tetragonal ordered Ga$_{0.6}$Al$_{0.4}$As (space group I$\bar{4}$m2); HSE; formation energy: -0.54 eV per atom
LaPdCuGa (space group R3m); GGA-PBEsol; formation energy: -0.56 eV per atom
hexagonal Mg$_2$PtSn intermetallic (space group P6$_3$/mmc); r²SCAN; formation energy: -0.60 eV per atom
α-As2Te3 (space group C2/m); PET-OMat-S+D3(BJ) (machine-learned potential); formation energy: -0.02 eV per atom [expt.: formation enthalpy -37.656 kJ/mol (298.15 K)]
rhombohedral LaYBi$_2$ intermetallic (space group R$\bar{3}$m); r²SCAN; formation energy: -1.22 eV per atom
monoclinic aluminum selenide Al$_2$Se$_5$ (space group C2/m); rVV10; formation energy: -0.57 eV per atom
tetragonal Sc$_5$SiSe$_4$ (space group I4/m); optB88-vdW (remark: doubtful: it includes the strain energy of another functional's geometry); formation energy: -1.58 eV per atom
monoclinic niobium tin sulfide NbSn$_3$S$_8$ (space group P2/m); r2SCAN+D3(BJ); formation energy: -0.72 eV per atom
YGeBi (space group Cmcm); vdW-DF3-opt2 (remark: doubtful: it includes the strain energy of another functional's geometry); formation energy: -0.63 eV per atom
orthorhombic Sr$_2$GeO$_4$ (space group Fddd); HSE; formation energy: -2.62 eV per atom
chalcopyrite SnZnAs$_2$ (space group I$\bar{4}$2d); MACE-MPA-0 (machine-learned potential); formation energy: -0.20 eV per atom [expt.: formation enthalpy -58.6 kJ/mol]
alpha-ZrSi (space group Pnma); GGA-PBEsol; formation energy: -1.03 eV per atom [expt.: formation enthalpy -37 kcal/mol (FeB type, 298 K)]
tetragonal Al$_2$BP$_2$As (space group I$\bar{4}$m2); rSCAN (remark: doubtful: it includes the strain energy of another functional's geometry); formation energy: -0.36 eV per atom
orthorhombic Sc$_2$Se$_2$Te (space group Immm); GGA-PBEsol; formation energy: -1.53 eV per atom
CaIrO3 (space group Cmcm); LDA (remark: doubtful: it includes the strain energy of another functional's geometry); formation energy: -2.06 eV per atom
tetragonal manganese silver indium sulfide MnAgIn$_2$S$_4$ (space group I$\bar{4}$2m); r²SCAN (remark: doubtful: it includes the strain energy of another functional's geometry); formation energy: -0.62 eV per atom
NbRh2Al3 (space group P4/mmm); MS-PBEl (remark: doubtful: it includes the strain energy of another functional's geometry); formation energy: -0.89 eV per atom
monoclinic Al$_2$Ge$_2$O$_7$ (space group C2/c); TPSS (remark: doubtful: it includes the strain energy of another functional's geometry); formation energy: -2.26 eV per atom
cubic MnPtCuAl intermetallic (space group F$\bar{4}$3m); SevenNet-0 (machine-learned potential); formation energy: -0.49 eV per atom
V4Cr3 (space group Cm); MS-PBEl (remark: doubtful: it includes the strain energy of another functional's geometry); formation energy: 0.00 eV per atom
monoclinic rubidium sodium magnesium oxide RbNaMgO$_2$ (space group C2/c); r²SCAN; formation energy: -1.93 eV per atom
hexagonal manganese cobalt germanide MnCoGe (space group P$\bar{6}$2m); r²SCAN (remark: doubtful: it relaxed to a cell whose proportions differ from the given one's by over 8%); formation energy: -0.26 eV per atom
tetragonal RhCo$_2$Ni intermetallic (space group P4mm); HSE (remark: doubtful: it includes the strain energy of another functional's geometry); formation energy: -0.07 eV per atom
Au4C6Se5S (space group P1); GGA-PBEsol; formation energy: 0.23 eV per atom